Within r2SCAN+rVV10, tetragonal Cu6TaNbTe8 (space group P-4m2, tetragonal) is found to have an electron effective mass in the ab plane of 1.1 m₀ and a conduction-band effective mass along c of 0.91 m₀.
CoRh2GeO6 (space group R3) was studied in r2SCAN+U, where its electron effective mass in the ab plane equals 1.3 m₀ and its conduction-band effective mass along c equals 2.5 m₀.
Within r2SCAN+rVV10, rhombohedral Rb3PaPu3Se8 (space group R-3m, rhombohedral) is found to have an electron effective mass in the ab plane of 30 m₀.
Within r2SCAN meta-GGA, tetragonal In2WO6 (space group P42/mnm, tetragonal) is found to have an electron effective mass in the ab plane of 0.98 m₀ and a conduction-band effective mass along c of 0.39 m₀.
Within r2SCAN+rVV10, HgN2Br2 (space group C2/m) is found to have a m_e* at 11° from a of 0.91 m₀, an electron m* (∥ b) of 1.2 m₀ and an electron effective mass at 11° from the normal to the ab plane of 5.0 m₀.
Within r2SCAN+rVV10, triclinic C15H10N4 (space group P-1, triclinic) is found to have a conduction-band effective mass at 8° to the b direction of 4.3 m₀ and an effective mass of electrons at an angle of 3° to [1−11] of 12 m₀.
Within r2SCAN+rVV10, monoclinic MgAs2S4 (space group C2/m, monoclinic) is found to have an electron m* (∥ b) of 0.15 m₀, an electron effective mass at 8° from the normal to the ab plane of 1.3 m₀ and a m_e* at 8° from a of 3.0 m₀.
Within r2SCAN+U+rVV10, triclinic KAg2VBr6 (space group P1, triclinic) is found to have an effective mass of electrons at an angle of 10° to [110] of 2.4 m₀, an effective mass of electrons at an angle of 5° to [1−10] of 4.2 m₀ and an electron effective mass at 11° from the normal to the ab plane of 11 m₀.
Within r2SCAN meta-GGA, orthorhombic LiAlP4O12 (space group Pbcn, orthorhombic) is found to have an electron m* (∥ b) of 0.54 m₀, a m_e* along a of 0.54 m₀ and a conduction-band effective mass along c of 0.61 m₀.
Within r2SCAN+rVV10, monoclinic RbEuAsS3 (space group P21/c, monoclinic) is found to have an effective mass of electrons at an angle of 5° to [101] of 1.3 m₀, an effective mass of electrons at an angle of 3° to [10−1] of 1.6 m₀ and an electron m* (∥ b) of 3.2 m₀.
orthorhombic CsHI (space group Immm, orthorhombic) was studied in r2SCAN+rVV10, where its m_e* along a equals 0.53 m₀, its electron m* (∥ b) equals 0.92 m₀ and its conduction-band effective mass along c equals 1.5 m₀.
monoclinic CsRbTl2Br4 (space group P2/m, monoclinic) was studied in r2SCAN+rVV10, where its m_e* at 2° from the (100) plane normal equals 0.71 m₀ and its electron effective mass perpendicular to that direction equals 0.41 m₀.
Within r2SCAN meta-GGA, trigonal Rb3Nb3O6(BO3)2 (space group P31m, trigonal) is found to have an electron effective mass in the ab plane of 1.2 m₀ and a conduction-band effective mass along c of 0.52 m₀.
Within r2SCAN+rVV10, monoclinic C14H8ClCrHgNO3 (space group P21, monoclinic) is found to have a m_e* along a of 1.3 m₀ and an electron m* (∥ b) of 18 m₀.
orthorhombic C9H12N4S2 (space group Fdd2, orthorhombic) was studied in r2SCAN+rVV10, where its conduction-band effective mass along c equals 1.6 m₀, its m_e* along a equals 2.4 m₀ and its electron m* (∥ b) equals 40 m₀.
Within r2SCAN+U, monoclinic LuMoO4 (space group C2/c, monoclinic) is found to have an electron effective mass at 20° from the normal to the ab plane of 0.79 m₀, an electron m* (∥ b) of 1.4 m₀ and a m_e* at 20° from a of 2.2 m₀.
Within r2SCAN meta-GGA, hexagonal ScGaO3 (space group P63cm, hexagonal) is found to have an electron effective mass in the ab plane of 0.43 m₀ and a conduction-band effective mass along c of 0.51 m₀.
trigonal NaCoRhF6 (space group P312, trigonal) was studied in r2SCAN+U, where its electron effective mass in the ab plane equals 7.5 m₀ and its conduction-band effective mass along c equals 4.8 m₀.
orthorhombic Na2BeSi2O6 (space group Fdd2, orthorhombic) was studied in r2SCAN meta-GGA, where its m_e* along a equals 0.50 m₀, its electron m* (∥ b) equals 0.51 m₀ and its conduction-band effective mass along c equals 0.52 m₀.
monoclinic Sr3WN4 (space group C2/c, monoclinic) was studied in r2SCAN meta-GGA, where its m_e* (15° from [001]) equals 0.78 m₀, its m_e* at 15° from the (100) plane normal equals 0.93 m₀ and its electron m* (∥ b) equals 1.1 m₀.
Within r2SCAN+rVV10, orthorhombic Sr2HfTe4 (space group Pbam, orthorhombic) is found to have a conduction-band effective mass along c of 0.19 m₀, a m_e* along a of 1.9 m₀ and an electron m* (∥ b) of 4.4 m₀.
maricite-type sodium nickel phosphate was studied in r2SCAN+U, where its m_e* along a equals 10 m₀ and its conduction-band effective mass along c equals 18 m₀.
hexagonal CaGdAgF6 (space group P-6, hexagonal) was studied in r2SCAN meta-GGA, where its electron effective mass in the ab plane equals 0.72 m₀ and its conduction-band effective mass along c equals 0.75 m₀.
triclinic C26H32Cd2N6O12 (space group P-1, triclinic) was studied in r2SCAN+rVV10, where its effective mass of electrons at an angle of 18° to [01−1] equals 8.5 m₀, its m_e* at 8° from a equals 9.7 m₀ and its effective electron mass at 24° to the b* axis equals 18 m₀.